DFT results

At the r2SCAN+rVV10 level, C12H19N3O2 in P-1 shows an effective mass of holes at an angle of 10° to [1−1−1] of 3.2 m₀ and a mh* (21° from b) of 3.7 m₀.
At the r2SCAN+rVV10 level, C15H15NO2 in P-1 shows a m* of holes at 29° from the normal to (100) of 9.1 m₀, an effective mass of holes at an angle of 9° to [1−11] of 17 m₀ and an effective mass of holes at an angle of 16° to [110] of 21 m₀.
According to r2SCAN+rVV10, C2H4CdIN5 in P21/c has an effective mass of holes at an angle of 12° to [101] of 2.5 m₀, an effective mass of holes at an angle of 13° to [10−1] of 8.4 m₀ and a hole effective mass along b of 15 m₀.
At the r2SCAN+rVV10 level, RbAmPS4 in P21/m shows a hole effective mass along b of 1.7 m₀.
According to DFT-r2SCAN, BaAuSeF in Cmme has a hole eff. mass (a direction) of 0.29 m₀ and a hole effective mass along b of 0.32 m₀.
According to r2SCAN+rVV10, Cs3Na2CeBr9 in P-3m1 has a hole eff. mass (ab plane) of 1.9 m₀.
According to r2SCAN+U, BaCaNiF7 in P21/c has a hole eff. mass (a direction) of 8.9 m₀.
According to DFT-r2SCAN, ZrSnGe2O7 in C2 has an effective mass of holes at an angle of 4° to [101] of 1.2 m₀, a hole effective mass along b of 3.6 m₀ and an effective mass of holes at an angle of 18° to [10−1] of 8.3 m₀.
According to DFT-r2SCAN, LaRhIrO6 in P-31c has a hole eff. mass (ab plane) of 3.1 m₀ and a c-axis hole effective mass of 9.2 m₀.
According to r2SCAN+rVV10, C5H9ClN6O2 in P21 has a hole effective mass at 8° from the a axis of 1.3 m₀, a hole mass 8° off the ab-plane normal of 12 m₀ and a hole effective mass along b of 43 m₀.
At the r2SCAN+rVV10 level, C13H23BN2 in P21 shows a hole effective mass along b of 8.1 m₀ and a hole effective mass at 4° from the a axis of 11 m₀.
At the DFT-r2SCAN level, TlAg2HgF8 in F222 shows a hole eff. mass (a direction) of 29 m₀ and a hole effective mass along b of 36 m₀.